DFT (LDA) gives Mo2Co3RhCu2 (space group C222) a D(E) averaged from about 0.4 eV below to about 0.4 eV above E_F of 0.786 states/eV per atom.
r2SCAN+D3(BJ) predicts that the neutral In vacancy (next to 1 Ga, 4 In and 7 Mg) in triclinic ordered Mg2In2.5Ga0.5 (space group No. 2) (periodic cell with 30 atoms) has a D(E) averaged from about 0.4 eV below to about 0.4 eV above E_F of 0.369 states/eV per atom.
hybrid DFT (HSE06) predicts that the neutral La vacancy (next to 1 Cu, 3 La and 12 Pd) in monoclinic La3Pd8Cu (space group No. 8) (periodic cell with 36 atoms) has a D(E) averaged from about 0.4 eV below to about 0.4 eV above E_F of 0.297 states/eV per atom.
TM gives orthorhombic HfFeP (space group No. 62) a D(E) averaged from about 0.4 eV below to about 0.4 eV above E_F of 0.655 states/eV per atom.
optB88-vdW predicts that tetragonal BaSr8Ca4 (space group No. 87) has a D(E) averaged from about 0.4 eV below to about 0.4 eV above E_F of 1.410 states/eV per atom.
r2SCAN+SOC predicts that rhombohedral NaUO4 (space group No. 166) has a D(E) averaged from about 0.4 eV below to about 0.4 eV above E_F of 0.266 states/eV per atom.
r2SCAN+SOC predicts that tetragonal HfZrMoRh (space group No. 99) has a D(E) averaged from about 0.4 eV below to about 0.4 eV above E_F of 0.755 states/eV per atom.
hybrid DFT (HSE06) predicts that a Ge substitutional on Sb (4-fold site) in orthorhombic BaPdAgSb2 (space group No. 67) (site fraction 1/12) has a D(E) averaged from about 0.4 eV below to about 0.4 eV above E_F of 0.317 states/eV per atom.
hybrid DFT (HSE06) predicts that Co5Ge3 (space group P63/mcm) (remark: doubtful: the run may have ended in a false, metastable or unconverged electronic or spin state) has a D(E) averaged from about 0.4 eV below to about 0.4 eV above E_F of 0.205 states/eV per atom, a spin polarization around the Fermi energy of -15.55 % and a maximum local spin moment of 1.620 Bohr magnetons.
WC gives cubic AuNiSb (space group No. 216) a D(E) averaged from about 0.4 eV below to about 0.4 eV above E_F of 0.566 states/eV per atom.
hybrid DFT (HSE06) predicts that the neutral Au vacancy in trigonal Ba3Au2Zn2P4 (space group No. 164) (periodic cell with 33 atoms) has a D(E) averaged from about 0.4 eV below to about 0.4 eV above E_F of 0.078 states/eV per atom.
rVV10 gives MoVPt2Se8 (space group P2) a D(E) averaged from about 0.4 eV below to about 0.4 eV above E_F of 0.408 states/eV per atom, a spin polarization around the Fermi energy of -11.73 % and a maximum local spin moment of 0.953 Bohr magnetons.